First-principles data

Σ3 (111)[1-10] symmetric tilt CSL boundary in CsCl-type NiAl with Al substituted by W, A = 0.57 nm² per solute by RPBE (remark: not checked against measurements) => Rice-Wang change in the work of separation per solute atom (negative if embrittling) (solute at its most stable site on either fracture surface) 0.01 eV
surface reaction MoOCl4_ads → MoOCl3_ads + Cl_ads on Mo(110) with 5.3 × 10¹⁴ cm⁻² of preadsorbed Cl, surface cell area 1.12 nm² by rev-vdW-DF2 (remark: this method missed its lab check on clean surfaces' barriers; the layer rearranges into a higher form than its reference, and a lower one may exist) => energy of the transition state relative to the gas-phase reactant -4.23 eV
Ti2CN in I41/amd, Ag on N's site, an ordered alloy by PBEsol on r2SCAN geometries (remark: not checked against measurements) => solution energy (against bulk Ag and N2) 7.78 eV
fourth transition state in the aqueous cleavage of the Si-N bond of Si(NH2)(OH)2-N(SiH3)2 (a cluster model of silicon nitride) by water (helped by H3PO4), 3 further explicit waters, etchant at 1 mol/L, associative path; at this point: Si-N breaks by B3LYP-D4/C-PCM => Si-N distance (bond to the leaving group) 2.398 Å, magnitude of the imaginary frequency 201 cm-1
fluorinated wurtzite ZnO(10-10), with 11.9 F per nm², ligand transfer F* + HBr → Br* + HF, which hands Br to a top Zn atom (originally bonded to 4 F and 1 O), 1.34 nm² cell by rev-vdW-DF2//r2SCAN+rVV10 (remark: r2SCAN+rVV10 missed its lab check on barriers; a higher saddle may lie on the way; the saddle covers only a later part of the step; the surface is metastable, as it has a lower form) => activation barrier (from the adsorbed state) 0.14 eV, transition-state energy (relative to the separated reactants) -0.14 eV, overall barrier (largest rise from any state to a later one, desorption included) 0.15 eV
gaseous WHBr4 by PBE0-D3(BJ) => W-H distance (centre to ligand) 1.671 Å, shortest W-Br distance (centre to ligand) 2.372 Å, longest W-Br distance (centre to ligand) 2.419 Å, intrinsic atomic orbital charge on the central W 0.96 e, Bader charge on the central W 1.86 e
a-InGaZnO4 at a low density of 5.24 g/cm³, Ga atom (bonded to 4 O; 3.54 Å from the defect) at interstitial H (charge -1; as a hydroxyl; nearest metals In at 2.6 Å, Zn at 2.6 Å, Ga at 3.0 Å, Ga at 3.0 Å and Ga at 3.1 Å) by r2SCAN (remark: not checked against measurements; a learned potential made the glass; metals trap two of the electrons, and in HSE06 such forms are almost never as stable as charge +1; without the cell's charged background, about 0.2 eV higher per unit of positive charge; with the core hole its sign may differ) => initial-state Ga 1s binding-energy shift (relative to its element's mean in the defect-free film) -0.23 eV, initial-state Ga 1s binding-energy shift (relative to the same atom without the defect) 0.01 eV
the aqueous oxidation of the Ge-H bond of GeH(SiH3)F-H (a cluster model of SiGe) by H2O2, 3 further explicit waters, etchant at 1 mol/L, multistep oxidation by ωB97M-V/C-PCM//B3LYP-D4 (remark: this method missed its lab check; in ωB97M-V/SMD it lies below a neighboring minimum, so is no barrier from that side) => Gibbs energy of the first transition state relative to the separated reactants (Ge-O forms and 2 H transfers, 25 °C) 72.5 kJ/mol
Cl substituting for Ti at the coincidence interface of C54 TiSi2(001) with two sheets of graphene, one solute atom per 0.59 nm², matched at 1:4 surface cells, rotated by 0.1°, graphene strained by -2.8% and -3.4%, with a the shortest axis and c the longest by RPBE+D4 (remark: not checked against measurements; an idealized interface, with no sites tried inside the graphene; the solute relaxes over 1 Å off that site) => segregation energy from a substitutional site in bulk TiSi2 (negative if bound) (most stable site) -5.26 eV
gas-phase elimination of an atomic bromine anion from SiCl2BrI⁻ to leave SiCl2I by ωB97M-V//ωB97X-D3(BJ) (remark: not checked against measurements) => dissociation energy at 0 K 1.88 eV
gas-phase dissociative ionization e⁻ + Mo(NCMe) → Mo⁺ + MeCN + 2 e⁻, NCMe: acetonitrile by B2GP-PLYP-D3(BJ)//ωB97X-D3(BJ) (remark: not checked against measurements) => thermochemical threshold energy at 0 K 7.70 eV
gaseous GeH4, name: germane by r2SCAN-D4//ωB97X-D3(BJ) (remark: not checked against measurements) => adiabatic ionization energy (the cation is rearranged) 10.25 eV
bare monoclinic-phase HfO2 (-111) substrate, C atom (in C9H24HfN3; bonded to 3 H and C; C-C 1.53 Å; one of 2 alike) of the adsorbed product of the step Hf(NEtMe)4 → Hf(NEtMe)3* + NEtMe*, 0.76 nm⁻² coverage by PBEsol ΔSCF on r2SCAN+rVV10 geometries (remark: its lab check passed, but had no case like this; the product may have lower forms) => core-level C 1s binding energy (from the vacuum level of the adsorbate-free surface, calibrated to one measured line) 290.28 eV
pristine RuAl (110) facet, C atom (in C14H17Ru; bonded to 3 H and C; one of 2 alike) of reacted Ru(EtCp)2 (split into C14H17Ru (on Al and Ru) and H (on Ru)), 1.00 nm⁻² coverage by r2SCAN on r2SCAN+rVV10 geometries (remark: other products may be lower; the hole is probably overscreened in this small cell) => Bader charge of C (with the core hole, counting its charge) -1.11 e, adsorbate's gain of Bader electrons with the core hole (which overstates the charge transfer) 0.63
surface reaction CCHCCCH(C)O_ads → CCHCC_ads + CCHO_ads over Ru(10-15) by rev-vdW-DF2 => C-C distance in the transition state (breaking bond) 1.95 Å, magnitude of the transition state's imaginary frequency (rigid slab) 526 cm-1, net Bader charge on the adsorbate in the transition state -2.15 e, zero-point correction to the forward barrier -0.07 eV
MoF6(ads) on β-Si3N4(0001), surface termination 6.0 NH2/nm² + 6.0 NH/nm², non-dissociative adsorption, θ = 0.67 nm⁻² by RPBE-D3//r2SCAN+rVV10 (remark: not checked against measurements; the gap nearly closes, so it's sensitive to the cell and method; at best metastable, as a reacted form is lower in r2SCAN+rVV10) => adsorption energy (negative if bound) -0.72 eV
Si(111) capped by a monolayer of F, one on each topmost Si, etch step (*Si)3SiF + CF2(g) → (*Si)2SiF-CF2-*Si (CF2 inserting into the Si-Si back bond), 1.15 nm² surface cell by transition-state theory on RPBE//r2SCAN+rVV10 (remark: r2SCAN+rVV10 missed its lab check on barriers) => log10 of the rate of crossing the barrier in s⁻¹ (from the gas at 1 Torr, per free site, 25 °C) -11.1, log10 of the rate of crossing the barrier in s⁻¹ (from the gas at 1 Torr, per free site, 250 °C) -5.9, log10 of the rate of crossing the barrier in s⁻¹ (from the gas at 1 Torr, per free site, 600 °C) -2.9
Y+V co-substituted ZrO2 with the tetragonal P42/nmc structure (cation-site fractions: 9.38% Y, 9.38% V), 0 GPa, Zr26Y3V3O64 quasirandom supercell, single configuration by PBEsol (remark: the same calculation in r2SCAN+rVV10 missed its lab check) => mean static permittivity (at fixed strain) 39.1, lowest principal static permittivity (at fixed strain) 26.2, middle principal static permittivity (at fixed strain) 39.7, highest principal static permittivity (at fixed strain) 51.3
alpha-Al2O3, Fe at the Al position (Fe_Al), charge +1, spin 1, about C1 symmetry, nucleus: Al with 6 O at 1.84 to 1.99 Å, 2.81 Å from the atom with the most spin by PBEsol on HSE06 geometries (remark: the isotropic part lacks core polarization) => isotropic ²⁷Al hyperfine coupling a 7.00 MHz, axial ²⁷Al hyperfine coupling b (A∥ = a + 2b) 1.19 MHz
bare (111) face of copper, reaction HfCp(NMe2)3 → Hf(C5H5)(NMe2)2* + NMe2* (HfCp(NMe2)3 = (cyclopentadienyl)tris(dimethylamido)hafnium) at a full inhibitor layer of acetylacetone (enol) (bound by Hacac → C5H7O2* + ½ H2; 2.7 per nm²), less one molecule per cell,, 1.48 nm² supercell by optB88-vdW//r2SCAN+rVV10 (remark: not checked against measurements; the inhibitors move aside, over an unknown barrier) => reaction energy (from the separated reactants to the adsorbed products) -0.01 eV
O vacancy near the interface of a-HfO2 on ML WSe2, 2.0 Å into the amorphous HfO2 from interface 1, total charge 0, reaction: the O vacancy + H2 → 2 H on its cations by HISS (remark: one path at one site in one model; the start was held apart, and is no minimum; the H2 is bound to the site; not checked against measurements) => energy of the initial state relative to the neutral site alone and H2 in the gas 0.07 eV
the gas-phase reaction BiCl2 → BiCl + Cl by PBE0-D3(BJ) (remark: not checked against measurements; spin-orbit coupling is treated only roughly) => bond dissociation enthalpy at 298 K 263.2 kJ/mol, reaction entropy at 298 K and 1 bar 101 J/(mol K)
tetragonal RhHg2 in P4/mmm, DFT-r2SCAN optimised crystal structure by HSE06 + Boltzmann transport with a constant mean free path (remark: the same calculation in r2SCAN missed its lab check; a component's sign depends on the scattering that is assumed) => ordinary weak-field Hall coefficient at 295 K (negative if electron-like) (field along a) -2.93 ×10⁻¹⁰ m³/C, ordinary weak-field Hall coefficient at 295 K (negative if electron-like) (field along c) 0.485 ×10⁻¹⁰ m³/C, ordinary weak-field Hall coefficient at 295 K (negative if electron-like) (averaged over directions) -1.79 ×10⁻¹⁰ m³/C
reaction cyclo[CH2CH2CH2CHCH]* → cyclo[CH2CH2CHCHCH]* + H* on Al-terminated Al3Ti(110) by harmonic transition-state theory on r2SCAN+rVV10//rev-vdW-DF2 (remark: the same calculation in rev-vdW-DF2 missed its lab check on barriers) => log10 of the forward rate constant in s⁻¹ (200 °C) 1.6, log10 of the forward rate constant in s⁻¹ (300 °C) 3.4, log10 of the forward rate constant in s⁻¹ (400 °C) 4.7, log10 of the reaction probability per collision from the gas (300 °C) -8.2